Calculated properties

At the r²SCAN+U level, Ga<sub>3</sub>TiO<sub>6</sub> [C2/m, No. 12] shows a heat of formation of -2.43 eV atom⁻¹.